Computed values

ωB97M-V/C-PCM//B3LYP-D4 predicts that the conversion of SiF₃(CH₃) and NH₂OH to CH₄ and SiF₃(ONH₂) in an aqueous medium (1 M in pure H2O, no dissociation, no explicit solvent waters) (remark: checked against only a few measurements) has a reaction free energy at 25 °C of -70.3 kJ/mol. DLPNO-CCSD(T)/CBS//B3LYP-D4 plus ωB97M-V/SMD solvation predicts that the conversion of CH₃C(O)OOH and GeF₂(SiH₃)₂ to CH₃COOH and GeF₂(SiH₃)(OSiH₃) in an aqueous medium (1 M in pure H2O, no dissociation, no explicit solvent waters) (remark: checked against only a few measurements) has a reaction free energy at 25 °C of -459.4 kJ/mol. PBE0-D3(BJ)/SMD//B3LYP-D4 predicts that the aqueous reaction H15FSi10 (SMILES F[Si]12[SiH2][SiH]3[SiH2][SiH]([SiH2][SiH]([SiH2]3)[SiH2]1)[SiH2]2) + H2O → H17FOSi10 (SMILES O[Si]1(F)[SiH2][SiH]2[SiH2][SiH]([SiH3])[SiH2][SiH]([SiH2]2)[SiH2]1) (1 M in pure H2O, no dissociation, no explicit solvent waters) (remark: checked against only a few measurements) has a reaction free energy at 25 °C of -38.3 kJ/mol. PBE0-D3(BJ)/SMD//B3LYP-D4 gives the conversion of H₂O and SiF₂(OH)(SiH₃) to SiF₂(OH)₂ and SiH₄ in an aqueous medium (1 M in pure H2O, no dissociation, no explicit solvent waters) (remark: checked against only a few measurements) a reaction free energy at 25 °C of -106.5 kJ/mol. PBE0-D3(BJ)/SMD//B3LYP-D4 predicts that the aqueous-phase reaction between HF and Si(OH)₃(OAl(OH)₂(H₂O)) producing SiF(OH)₃ and Al(OH)₃(H₂O) (1 M in pure H2O, no dissociation, no explicit solvent waters) (remark: checked against only a few measurements; the continuum hydrates HF too weakly) has a reaction free energy at 25 °C of -14.5 kJ/mol. r2SCAN-D4/SMD//B3LYP-D4 predicts that the aqueous reaction Si(CH3)3(NHSi(NH2)3) + H3PO4 → Si(CH3)3(NH2) + Si(NH2)3(OP(O)(OH)2) (1 M in pure H2O, no dissociation, no explicit solvent waters) (remark: checked against only a few measurements) has a reaction free energy at 25 °C of -82.8 kJ/mol. ωB97M-V/SMD//B3LYP-D4 predicts that the aqueous reaction H3PO4 + SiF(OH)2(OSiF3) → SiF3(OP(O)(OH)2) + SiF(OH)3 (undissociated molecules at 1 mol/L in pure water, no explicit solvent) (remark: checked against only a few measurements) has a reaction free energy at 25 °C of 20.1 kJ/mol and an Eel(products) − Eel(reactants) of 21.8 kJ/mol. PBE0-D3(BJ)/SMD//B3LYP-D4 predicts that the conversion of HCl and InCl₂(AsH₂)(H₂O) to AsH₃ and InCl₃(H₂O) in an aqueous medium (1 M in pure H2O, no dissociation, no explicit solvent waters) (remark: checked against only a few measurements) has a reaction free energy at 25 °C of -23.3 kJ/mol. LC-ωPBE-D3(BJ)/SMD//B3LYP-D4 gives the formation of P(O)(OH)₂(OGe(OH)₂(GeH₃)) and GeH₄ from H₃PO₄ and Ge(OH)₂(GeH₃)₂ in water (1 M in pure H2O, no dissociation, no explicit solvent waters) (remark: checked against only a few measurements) a reaction free energy at 25 °C of -31.3 kJ/mol. LC-ωPBE-D3(BJ)/SMD//B3LYP-D4 predicts that the conversion of CH₃C(O)OOH and SiHF₂(GeH₃) to CH₃COOH and SiF₂(OH)(GeH₃) in an aqueous medium (1 M in pure H2O, no dissociation, no explicit solvent waters) (remark: checked against only a few measurements) has a reaction free energy at 25 °C of -457.2 kJ/mol. PBE0-D3(BJ)/SMD//B3LYP-D4 predicts that the conversion of H₂O₂ and Si(OH)₃(OHfF₃) to HfF₃(OOH) and Si(OH)₄ in an aqueous medium (1 M in pure H2O, no dissociation, no explicit solvent waters) (remark: checked against only a few measurements) has a reaction free energy at 25 °C of 8.8 kJ/mol. ωB97M-V/SMD//B3LYP-D4 gives the aqueous reaction HF + SiF2(CH2SiH3)2 → SiH3(CH3) + SiF3(CH2SiH3) (undissociated molecules at 1 mol/L in pure water, no explicit solvent) (remark: checked against only a few measurements; the continuum hydrates HF too weakly) a reaction free energy at 25 °C of -121.1 kJ/mol and an Eel(products) − Eel(reactants) of -115.8 kJ/mol. LC-ωPBE-D3(BJ)/SMD//B3LYP-D4 gives the reaction of [SiH₂(OH)(BH₃)]⁻ with H₂O₂ in water to give [SiH₂(OH)(OBH₃)]⁻ and H₂O (1 M in pure H2O, no dissociation, no explicit solvent waters) (remark: checked against only a few measurements) a reaction free energy at 25 °C of -468.9 kJ/mol. ωB97M-V/C-PCM//B3LYP-D4 predicts that the reaction of [SiH₂(BH₃)(SiH₂OH)]⁻ with H₂O₂ in water to give [SiH₂(BH₃)(OSiH₂OH)]⁻ and H₂O (1 M in pure H2O, no dissociation, no explicit solvent waters) (remark: checked against only a few measurements) has a reaction free energy at 25 °C of -536.7 kJ/mol. ωB97M-V/SMD//B3LYP-D4 gives the solution-phase reaction H₃PO₄ + SiH(OH)₂(NHSiH₃) → SiH₃(NH₂) + P(O)(OH)₂(OSiH(OH)₂) with water as the solvent (1 M in pure H2O, no dissociation, no explicit solvent waters) (remark: checked against only a few measurements) a reaction free energy at 25 °C of -30.3 kJ/mol and an Eel(products) − Eel(reactants) of -35.1 kJ/mol. ωB97M-V/SMD//B3LYP-D4 gives the conversion of Br₂ and Ga(OH)₂(PH₂)(H₂O) to PH₂Br and GaBr(OH)₂(H₂O) in an aqueous medium (1 M in pure H2O, no dissociation, no explicit solvent waters) (remark: checked against only a few measurements) a reaction free energy at 25 °C of -206.9 kJ/mol and an Eel(products) − Eel(reactants) of -206.7 kJ/mol.